Computed values

compound; system; functional; remark; result
amorphous HfO2 with 6.7 F per nm²; MoOCl4 adsorbed, 1.19 nm² cell; r2SCAN+rVV10; "one patch of a glass that a learned potential made; the slab has a lower form"; "change in surface dipole moment per simulation cell upon adsorption (positive when its positive end faces outward) 0.16 e Å; zero-point energy (ZPE) contribution to the adsorption energy 0.03 eV; harmonic adsorption entropy at 250 °C and 1 bar -187 J/(mol K)"
bare (100) face of TiN; "bis(ethylcyclopentadienyl)ruthenium adsorbed on a full inhibitor layer of iodoethane (bound by EtI → C2H5* + I*; 1.7 per nm²), less one molecule per cell,, 1.78 nm² cell, gas at 10 Pa"; transition-state theory on r2SCAN+rVV10; "not checked against measurements; with estimated vibrations"; log₁₀ of the equilibrium fractional surface coverage of the undissociated molecule at 250 °C, reactions excluded -0.5
amorphous SiO2 film surface with an areal OH density of 4.1/nm²; "reaction O-H* + MoO2Cl2 → O-MoO2Cl* + HCl at a full inhibitor layer of benzoic acid (bound by PhCOOH + OH* → C7H5O2* + H2O; 3.4 per nm²), less one molecule per cell,, 1.45 nm² cell"; r2SCAN+rVV10; "not checked against measurements; one patch of a glass that a learned potential made; the slab has a lower form"; "E_TS relative to the separated reactants 0.04 eV; activation barrier from the adsorbed state 0.99 eV; reaction energy from the separated reactants to the adsorbed products -0.11 eV; reaction energy from the separated reactants to the separated products 0.01 eV"